As2CuGa3Se2 [P-4m2, No. 115], Bi_As, on 1 of 8 sublattice sites
functional: MACE-MPA-0+D3(BJ) (machine-learned potential)
substitution energy: 1.2 eV

MgAg2Cu, (100) film, about 10 Å thick ({110} on the underlying tetragonal axes), with Au for the outermost Ag
functional: DFT-r2SCAN
WF: 4.2 eV

CaGePd2Si [P4/nmm, No. 129], neutral Pd_Ca, supercell of 30 atoms
functional: DFT-r2SCAN
average DOS within approximately ±0.4 eV of the Fermi level: 0.423 states/eV per atom

Al3Fe2Ru [P4/mmm, No. 123], neutral Ru_Al (8-fold site), 24-site supercell, all Δμ = 0 relative to the elemental phases
functional: DFT-HSE06
remark: doubtful: it includes the strain energy of another functional's geometry
defect formation energy: 0.0 eV